* indium zinc oxide (amorphous, 5 In per 1 Zn), In atom (neighbours O at 2.06, 2.13, 2.27 and 2.30 Å; H at 1.82 Å; nearest metal Zn at 3.29 Å; 1.82 Å from the defect) at an O vacancy holding one H (charge -1; as H on metal; the missing O was bonded to 4 In; nearest metals In at 2.0 Å, In at 2.2 Å, In at 2.3 Å, In at 2.4 Å and Zn at 3.3 Å): LAK on r²SCAN geometries (remark: such values missed their lab check, which had only other elements; a learned potential made the glass; it may ionize in a larger cell; metals trap two of the electrons, and in HSE06 such forms are almost never as stable as charge +1) C_Q(¹¹⁵In) -319 MHz, electric-field-gradient (EFG) asymmetry η 0.27
* amorphous In-Ga-Zn oxide (In:Ga:Zn = 2:1:1), In atom (bonded to 6 O; 3.27 Å from the defect) at interstitial H (charge +1; as a hydroxyl; nearest metals Zn at 2.5 Å, In at 2.5 Å, Ga at 2.7 Å, In at 2.7 Å and In at 2.9 Å): r2SCAN (remark: such values missed their lab check, which had only other elements; a learned potential made the glass; includes a lasting rearrangement of the glass) C_Q(¹¹⁵In) 122 MHz, electric-field-gradient (EFG) asymmetry η 0.73
* indium gallium oxide (amorphous, 1 In per 5 Ga), In atom (bonded to 5 O at 2.07 to 2.30 Å), quenched sample no. 3, free of defects: r²SCAN with semicore states (remark: such values missed their lab check, which had only other elements; a learned potential made the glass) C_Q(¹¹⁵In) 99 MHz
* amorphous In-Ga-Zn oxide (In:Ga:Zn = 5:1:6), In atom (bonded to 5 O; 3.79 Å from the defect) at interstitial H (charge -1; as a hydroxyl; nearest metals Zn at 2.6 Å, In at 2.7 Å, Ga at 2.8 Å, Zn at 2.8 Å and In at 2.8 Å): r2SCAN (remark: such values missed their lab check, which had only other elements; a learned potential made the glass; it may ionize in a larger cell; metals trap two of the electrons, and in HSE06 such forms are almost never as stable as charge +1) C_Q(¹¹⁵In) -264 MHz, electric-field-gradient (EFG) asymmetry η 0.82
* indium gallium oxide (amorphous, 1 In per 1 Ga), In atom (bonded to 5 O; 2.54 Å from the defect) at interstitial H (charge -1; as a hydroxyl; nearest metals Ga at 2.3 Å, Ga at 2.5 Å, In at 2.5 Å, In at 3.2 Å and In at 3.2 Å): r2SCAN (remark: such values missed their lab check, which had only other elements; a learned potential made the glass; metals trap two of the electrons, and in HSE06 such forms are almost never as stable as charge +1; includes a lasting rearrangement of the glass) C_Q(¹¹⁵In) 221 MHz, electric-field-gradient (EFG) asymmetry η 0.41
* indium zinc oxide (amorphous, 1 In per 5 Zn), In atom (bonded to 5 O; 3.31 Å from the defect) at an O vacancy (charge +2; the missing O was bonded to 1 In and 3 Zn; nearest metals Zn at 2.0 Å, Zn at 2.2 Å, Zn at 2.5 Å, In at 2.6 Å and In at 3.3 Å): r2SCAN (remark: such values missed their lab check, which had only other elements; a learned potential made the glass) C_Q(¹¹⁵In) -152 MHz, electric-field-gradient (EFG) asymmetry η 0.68
* indium gallium oxide (amorphous, 1 In per 2 Ga), In atom (bonded to 6 O; to 5 O without the defect; 2.85 Å from the defect) at interstitial H (charge -1; as a hydroxyl; nearest metals Ga at 2.5 Å, Ga at 2.6 Å, In at 2.8 Å, In at 3.0 Å and In at 3.1 Å): LAK on r²SCAN geometries (remark: such values missed their lab check, which had only other elements; a learned potential made the glass; metals trap two of the electrons, and in HSE06 such forms are almost never as stable as charge +1; includes a lasting rearrangement of the glass) C_Q(¹¹⁵In) 191 MHz
* amorphous In-Ga oxide (In:Ga = 2:1), In atom (bonded to 5 O; 3.85 Å from the defect) at an O vacancy holding one H (charge -1; as H on metal; the missing O was bonded to 2 In and 1 Ga; nearest metals Ga at 1.9 Å, In at 2.1 Å, In at 2.3 Å, In at 3.2 Å and Ga at 3.3 Å): HSE06 on r²SCAN geometries (remark: such values missed their lab check, which had only other elements; a learned potential made the glass; metals trap two of the electrons, and in HSE06 such forms are almost never as stable as charge +1) C_Q(¹¹⁵In) -364 MHz
* amorphous 3:2:1 indium-gallium-zinc oxide, In atom (bonded to 5 O; to 6 O without the defect; 2.50 Å from the defect) at an O vacancy (charge 0; the missing O was bonded to 3 In; nearest metals In at 1.9 Å, In at 1.9 Å, In at 2.5 Å, In at 3.0 Å and Ga at 3.4 Å): HSE06 on r²SCAN geometries (remark: such values missed their lab check, which had only other elements; a learned potential made the glass) C_Q(¹¹⁵In) 202 MHz
* amorphous 3:1:1 indium-gallium-zinc oxide, In atom (bonded to 5 O; 3.31 Å from the defect) at an O vacancy holding one H (charge +1; as H on metal; the missing O was bonded to 2 In, 1 Ga and 1 Zn; nearest metals Ga at 1.8 Å, Zn at 2.3 Å, In at 2.6 Å, In at 2.9 Å and In at 3.1 Å): LAK on r²SCAN geometries (remark: such values missed their lab check, which had only other elements; a learned potential made the glass; the sign means little, as η is near 1) C_Q(¹¹⁵In) 121 MHz
* amorphous In-Ga oxide (In:Ga = 3:1), In atom (bonded to 5 O and 1 H; to 6 O without the defect; 2.26 Å from the defect) at an O vacancy holding one H (charge +1; as H on metal; the missing O was bonded to 4 In; nearest metals In at 1.9 Å, In at 2.3 Å, In at 2.6 Å, In at 2.8 Å and In at 3.3 Å): HSE06 on r²SCAN geometries (remark: such values missed their lab check, which had only other elements; a learned potential made the glass; the sign means little, as η is near 1) C_Q(¹¹⁵In) -280 MHz
* amorphous In2O3, In atom (bonded to 5 O; to 6 O without the defect; 2.82 Å from the defect) at an O vacancy (charge 0; the missing O was bonded to 4 In; nearest metals In at 1.9 Å, In at 2.1 Å, In at 2.3 Å, In at 2.8 Å and In at 3.9 Å): LAK on r²SCAN geometries (remark: such values missed their lab check, which had only other elements; a learned potential made the glass; the structure isn't a minimum in HSE06; it may ionize in a larger cell) C_Q(¹¹⁵In) 289 MHz